Calculations on a neutral Ba vacancy (site 1 of 2) in Ba3NbFe2O9 (P-3m1) (30-atom cell, from the pure elements) with LDA (remark: doubtful: it includes the strain energy of another functional's geometry) yield a formation enthalpy of 8.6 eV.
With MACE-MPA-0 (machine-learned potential), we obtain for Si-site Ga in La2 Rh1 Si3 (P6/mmm) (sublattice concentration 1/12) an energy of substitution of 0.5 eV.
Calculations on the (0 1 0) surface of Fe4 Ni5 (Immm) (film 13.2 angstroms in thickness) with PBEsol (remark: doubtful: a label or description may not fit the structure that was computed) yield a surface energy γ of 2.9 J/m2.
Calculations on the (11-20) surface of Al1 C2 Sn1 Ti4 (P-6m2) (film 6.2 angstroms in thickness) with r2SCAN yield an average DOS within approximately ±0.2 eV of the Fermi level of 0.717 states/eV per atom.
With PET-OMat-S (machine-learned potential), we obtain for C2 Hf4 N3 Zr1 (I4mm) a lowest zone-centre optic mode frequency (negative when imaginary) of 87.11 cm-1.
With r2SCAN, we obtain for Si-site Mo (12-fold site) in titanium disilicide (C2/c) (sublattice concentration 1/20) an energy of substitution of 1.2 eV.
With MACE-MPA-0 (machine-learned potential), we obtain for Ga1 In8 Pt3 (Pm-3m) a ΔE_f of -0.4 eV atom⁻¹.
With HISS, we obtain for a (100) surface slab of Co4 Fe1 Ge1 (~15 Å thick, indexed on the ordered crystal's axes) a magnetization M of 1.7 μB/atom.
Calculations on Ga1 N1 Sc2 Zr1 (P4/mmm) with OFR2 yield an average DOS within approximately ±0.4 eV of the Fermi level of 0.511 states/eV per atom.
With r2SCAN+D3(BJ), we obtain for the (1 1 0) surface of Mg1 Pd2 Y1 (P4/mmm) (film 9.5 angstroms in thickness) a surface energy γ of 1.3 J/m2.
With PBEsol, we obtain for the (10-10) surface of Au1 Ca3 Ge2 In3 (P-62m) (film 6.3 angstroms in thickness) a surface energy γ of 1.0 J/m2.
Calculations on the (0 0 1) surface of Pb1 Te2 (Pnnm) (film 9.5 angstroms in thickness) with BEEF-vdW yield an EA of 4.0 eV.
With PBEsol, we obtain for C1 O1 Rb1 (Fmmm) a V/N of 18 A^3/atom.
Calculations on the neutral Al vacancy (next to 6 Al, 3 Cu, 2 Ni and 3 Pt) in Al3 Cu1 Ni1 Pt1 (P3m1) (relative to the pure elements, supercell of 36 atoms) with PET-MAD-S 1.6 (machine-learned potential) yield a formation enthalpy of 1.0 eV.
With HSE06, we obtain for As-site Sn (site 2 of 2) in As3 Be2 P1 Si2 (C2) (sublattice concentration 1/24) a calculated maximum gap around the Fermi energy of 1.033 eV and a calculated energy gap between occupied and unoccupied states of 0.000 eV.
Calculations on S-site As (site 2 of 4) in Hg1 S3 Zn2 (R3) (sublattice concentration 1/24) with PET-OMAD-S (machine-learned potential) yield an energy of substitution of 1.7 eV.